Q: What does DFT-HSE06 give for ordered Sn₀.₇₅Si₀.₂₅O₂ (space group C2/m, No. 12)?
A: The calculated band gap is 3.17 eV.

Task: estimate the DFT-PBE result for K3Cl2Br (space group P-3m1) (-2% biaxial strain in the (0001) plane).
Answer: harmonic mean of the directional hole effective masses 1.468 mₑ

Task: estimate the DFT-r2SCAN result for Pt4GeSi3 (space group Pm) (-3.6% biaxial strain in the (100) plane, other dimensions held).
Answer: mean nearest-neighbor separation 2.407 angstrom, min. Pt–1NN distance 2.389 angstrom and maximum distance from Pt to its first-shell neighbors 3.011 angstrom

Task: estimate the MACE-MPA-0 (machine-learned potential) result for Ag₂Co₇Sn₃ (space group P3m1, No. 156).
Answer: c44 21.60 GPa

Task: estimate the rev-vdW-DF2 result for In₂S₂Se (space group P3̄m1, No. 164).
Answer: average volume per atom 27.5 A^3/atom

Q: What does WC give for AuAsO₂ (space group P4mm, No. 99) (remark: doubtful: the average over energy may be far from the value at the Fermi level itself, and can even change the other way)?
A: The D(E) averaged from about 0.2 eV below to about 0.2 eV above EF is 0.244 states/eV per atom.

Task: estimate the DFT-PBE result for SnSiGe2 (space group Pm) (Pm order with 56% unlike pairs).
Answer: average volume per atom 25.7 A^3/atom

Q: What does MACE-MPA-0 (machine-learned potential) give for ordered CsGeBr₁.₅I₁.₅ (space group Pmmm, No. 47) (at 1 GPa)?
A: The average volume per atom is 38.2 A^3/atom.

Q: What does DFT-PBEsol give for K2CuAs (space group Cmcm) (-2.25% biaxial strain in the (001) plane)?
A: The harmonic mean of the directional hole effective masses is 1.549 mₑ.

Q: What does DFT-PBEsol give for ordered Mg₀.₅Zn₀.₅O (space group Pmc2₁, No. 26) (+2% uniaxial strain along [100])?
A: The lattice parameter along the a axis is 3.336 angstrom, the unit-cell edge length b is 5.562 angstrom, the unit-cell edge length c is 5.123 angstrom, the crystal density is 4.252 g/cm3, the mean nearest-neighbor separation is 1.972 angstrom and the min. O–1NN distance is 1.969 angstrom.

Task: estimate the DFT-PBEsol result for niccolite (NiAs) (+2% biaxial strain in the (10-10) plane, other dimensions held) (remark: without LO-TO splitting).
Answer: highest-frequency Γ mode without LO–TO splitting 266 1/cm

Task: estimate the PET-OMat-S (machine-learned potential) result for ordered Sn₀.₂Si₀.₈ (space group R3̄m, No. 166) (+2.4% biaxial strain in the (10-10) plane).
Answer: average volume per atom 24.0 A^3/atom